Computed values

1. gas-phase ion-pair formation e⁻ + ZrCpBr3 → ZrCpBr2⁺ + Br⁻ + e⁻: ωB97M-V//ωB97X-D3(BJ) (remark: not checked against measurements) 0 K thermochemical threshold energy 7.58 eV